Computed values

Calculations on RaPo (Fm3̄m, no. 225) with r2SCAN meta-GGA (remark: doubtful) yield a CBM effective mass of 0.15 m0.
With LDA+U, we obtain for ScInW₂O₈ (P3̄m1, no. 164) a CBM effective mass of 1.11 m0.
Calculations on Ti₂Pt₂AlSb (I4̄2d, no. 122) with r2SCAN meta-GGA (remark: doubtful) yield a CBM effective mass of 0.62 m0.
Calculations on SrTeF₆ (C2/m, no. 12) with DFT (PBEsol) (remark: doubtful) yield a CBM effective mass of 1.15 m0.